Simulation summary

compound, symmetry, case, theory, remark, result, lab value
MgPb2S2Se(11-20) surface, P3m1, 6.1 Å film, r2SCAN, -, CBM depth below vacuum 3.79 eV, -
SnTe5, P2/m, -, PBEsol, -, density of states within about 0.2 eV of the Fermi energy 0.476 states/eV per atom, -
Pb3S2Se, C2/c, -, LDA, doubtful, CBM effective mass 0.13 m0, -
chalcopyrite silver thioaluminate, I-42d, "lutetium-on-silver substitution, 1 in 8", PBEsol, -, computed widest gap in the density of states around EF 1.721 eV; computed occupied-unoccupied gap 0.000 eV, "undoped AgAlS2 (chalcopyrite, I-42d): band gap = 3.13 eV"
Hf2Co2Pt2ZnAl, P-4m2, -, PBEsol, -, length of lattice vector a 4.381 angstrom; c 6.178 angstrom, -
La8SbP3Te4, R-3m, "neutral Sb-on-Te antisite (site 2 of 2), 32-atom cell, from the pure elements", mBEEF, doubtful: it includes the strain energy of another functional's geometry, E_f 0.96 eV, -
MgSc2N(11-20) surface, P63/mmc, 8.0 Å film, HSE06, doubtful: it includes the strain energy of another functional's geometry, surface energy per unit area 1.34 J/m2, -
Pt8Ge, I4/mmm, -, PBEsol, -, min. optical phonon freq. at Γ (imag. as negative) 73.65 cm-1, -
BaAuGe, P63/mmc, "neutral gold-on-germanium antisite defect, 24-atom cell", r2SCAN, -, density of states within about 0.4 eV of the Fermi energy 0.595 states/eV per atom, -
PtPd2Ni5, Pmm2, "neutral Pd-on-Pt antisite, 32-atom cell, from the pure elements", PBEsol, -, E_f 0.32 eV, -
Bi2Pd, Fm-3m, "magnesium-on-bismuth substitution, 1 in 16", MACE-MPA-0 (machine-learned potential), -, substitutional energy -0.43 eV, -
strontium metasilicate(010) surface, Pna21, 11.3 Å film, optB86b-vdW, -, CBM depth below vacuum 1.98 eV, -